TiZrN2 (space group R-3m) | PBEsol | DOS near EF (about ±0.2 eV) 0.405 states/eV per atom
CsCl-type HgLu (space group Pm-3m) | WC+SOC | DOS near EF (about ±0.2 eV) 0.738 states/eV per atom | mean magnitude of the group velocity on the Fermi surface 4.669 10⁵ m/s
NbTa2MoC4 (space group Pmm2), at 5 GPa | r²SCAN | DOS near EF (about ±0.2 eV) 0.576 states/eV per atom
Ga2Se2Te (space group R3m) | PBE+D3(BJ) | DOS near EF (about ±0.2 eV) 0.286 states/eV per atom
Ti3BC2 (space group I4/mmm), at 16 GPa | PW91 | DOS near EF (about ±0.2 eV) 0.267 states/eV per atom
VNb2CN2 (space group P-6m2), on the lattice of TaNb2CN2 | SCAN | DOS near EF (about ±0.2 eV) 0.456 states/eV per atom
Mo2WGeSi5 (space group Cm) | revTPSS | DOS near EF (about ±0.2 eV) 0.089 states/eV per atom
GeSe2 (germanium diselenide) (space group P-3m1) | LDA | DOS near EF (about ±0.2 eV) 0.345 states/eV per atom | mean magnitude of the group velocity on the Fermi surface 3.440 10⁵ m/s
Cu4Ru (space group R-3m), on the lattice of NiCu4 | LDA | DOS near EF (about ±0.2 eV) 0.631 states/eV per atom
Ag2CuSn (space group Pmm2), +2% uniaxial strain along [010] | PBE | DOS near EF (about ±0.2 eV) 0.272 states/eV per atom | strain energy per atom 1.401 meV atom⁻¹ | applied uniaxial stress (σ > 0 for tension) 0.869 GPa
Fe3Ni2 (space group C2/m) | PW91 | DOS near EF (about ±0.2 eV) 1.120 states/eV per atom | spin polarization around the Fermi energy -38.98 % | largest single-site spin moment (m_max) 2.481 μB [experimental value: Fe0.6Ni0.4 (alloy, Fm-3m): ordered moment 2.44 μB (polycrystal, for Fe, 298 K, disordered, neutron scattering)]
Pd3Co3Si2 (space group Pmmm) | PBEsol | DOS near EF (about ±0.2 eV) 0.917 states/eV per atom | spin polarization around the Fermi energy -74.00 % | largest single-site spin moment (m_max) 1.451 μB